First-principles data

polar o-ZrO2 with 6.25% of the cations replaced by Sr and 3.12% of the O sites left vacant as compensation, zero stress, single Zr30Sr2O62 SQS, homogeneous polarization switching via Pbcm, O ions crossing the cation planes by LDA (remark: the same calculation in r2SCAN+rVV10 missed its lab check; real films switch at far lower fields) → intrinsic coercive field from the path's steepest slope (forward) 15.9 MV/cm, intrinsic coercive field from the path's steepest slope (backward) 15.9 MV/cm
one Pb atom on free-standing monolayer h-BN with a single B vacancy whose 3 rim atoms are replaced by O, TS for passing through the sheet by r²SCAN+rVV10 → distance from the sheet's mid-plane 0.19 Å, Bader charge of Pb 0.87 e, Hirshfeld moment of Pb 0.43 μB, net spin moment 0 μB, shortest Pb-N distance 2.26 Å, shortest Pb-O distance 2.41 Å
reaction WCl(OH)(g) + e⁻ → WCl⁻(g) + OH(g) by r²SCAN-D4//ωB97X-D3(BJ) (remark: not checked against measurements; a ground state's spin is unsure) → thermochemical threshold energy at 0 K 3.36 eV
Si0.5Ge0.5(100)-2×1 surface with one hydrogen atom bonded to each end of every dimer, reaction Si-H* + SiMe3(NMe2) → Si-NMe2* + SiHMe3 (SiMe3(NMe2) = (dimethylamino)trimethylsilane), 1.22 nm² slab cell, gas phase at 10 Pa by transition-state theory on ωB97M-V//r²SCAN+rVV10 (remark: r2SCAN+rVV10 missed its lab check on sticking probabilities; one random arrangement of the alloy; with estimated vibrations) → log10 of the rate constant of the reaction from the adsorbed state in s⁻¹ (250 °C) -2.9
Si(100)-(2×1):H with one H per dimer atom, reaction Si-H* + HfCp(OMe)3 → Si-OMe* + HfH(C5H5)(OMe)2 (HfCp(OMe)3 = (cyclopentadienyl)trimethoxohafnium), 1.18 nm² surface unit cell by r²SCAN+rVV10 (remark: not checked against measurements) → reaction energy (from the separated reactants to the adsorbed products) -0.08 eV, reaction energy (from the separated reactants to the separated products) 0.68 eV, desorption energy of the gaseous product 0.76 eV
perovskite (BaZrO3)_8 containing 6 substitutional Ca at Ba positions, unstressed P42mc structure, one quasi-random configuration, a ≤ b ≤ c in pseudocubic notation by PBEsol (remark: the same calculation in PBEsol on the r2SCAN+rVV10 structure missed its lab check) → optical permittivity along a 4.79, optical permittivity along b 4.74, optical permittivity along c 4.74
amorphous SiO2 with 4.1×10¹⁴ OH/cm², reaction O-H* + HfCp2Cl2 → O-Hf(C5H5)Cl2* + CpH (HfCp2Cl2 = dichlorobis(cyclopentadienyl)hafnium) at a full inhibitor layer of (dimethylamino)trimethylsilane (bound by SiMe3(NMe2) + H* → SiC3H9* + C2H7N; 2.8 per nm²), less one molecule per cell,, 1.45 nm² slab cell, gas phase at 10 Pa by transition-state theory on ωB97M-V//r²SCAN+rVV10 (remark: not checked against measurements; one patch of a glass that a learned potential made; the slab has a lower form; with estimated vibrations) → log10 of the rate constant of the reaction from the adsorbed state in s⁻¹ (250 °C) -9.3
aluminium, titanium at a substitutional site by PBEsol (remark: this method missed its lab check) → relaxation volume -1.1 Å³, slope of the formation energy with tensile biaxial strain in the (111) plane 6 meV/%, slope of the formation energy with tensile strain under uniaxial stress along [100] 2 meV/%
H interstitial in amorphous In-Ga-O (In:Ga = 1:2), structure 7, 180 atoms per cell by HSE06 (relaxed in HSE06) + transition-state theory with r²SCAN prefactors (remark: a learned potential made the glass; the activation energy is too high, to judge by measurements) → activation energy of the defect's diffusivity (charge +1, 100 to 400 °C) 1.27 eV, log10 of the diffusivity's Arrhenius prefactor in cm²/s (charge +1, 100 to 400 °C) -1.9
amorphous HfO2 with 6.7×10¹⁴ OH/cm², reaction OH* + Hthd → thd* + H2O (Hthd = 2,2,6,6-tetramethyl-3,5-heptanedione (enol)), 2.39 nm² slab cell, gas phase at 10 Pa by transition-state theory on ωB97M-V//r²SCAN+rVV10 (remark: not checked against measurements; one patch of a glass that a learned potential made; other bonds change too; with estimated vibrations) → Arrhenius activation energy of desorption of the gaseous product (250 °C) 0.77 eV, log10 of the rate constant of desorption of the gaseous product in s⁻¹ (250 °C) 8.3
acidic Si–C hydrolysis (cluster: Si(OH)3-CH3, model for: low-k SiCOH, etchant: aq. H3O⁺), dissociative route in 1 M etchant with 3 extra explicit solvent waters by PBE0-D3(BJ)/SMD//B3LYP-D4 (remark: this method missed its lab check; probably too high, as the hydronium must stay beside the bond) → Gibbs energy of the reactant complex relative to the separated reactants (25 °C) 19.1 kJ/mol, Gibbs energy of the first transition state relative to the separated reactants (Si-C breaks and H transfer, 25 °C) 168.1 kJ/mol, Gibbs energy of the intermediate relative to the separated reactants (with the bond broken and nothing in its place, 25 °C) 130.0 kJ/mol, Gibbs energy of the product complex relative to the separated reactants (25 °C) -42.6 kJ/mol
O vacancy in amorphous In–Ga–Zn–O with a cation ratio In:Ga:Zn of 1:3:2, structure 1, 168 atoms per cell by r2SCAN (remark: a learned potential made the glass; not checked against measurements; the RPA puts such levels lower in energy; corrected for the glass's own relaxation) → transition level below conduction band (+2/0, between each charge's most stable site) -0.30 eV